Within r2SCAN+D3(BJ), trigonal Pb₂TeSe₆ in P-31m is found to have an average volume per atom of 25.8 Å³/atom. Within PBEsol, tetragonal Mg₂Pt₉Ir in P4/mmm is found to have an average volume per atom of 14.9 Å³/atom.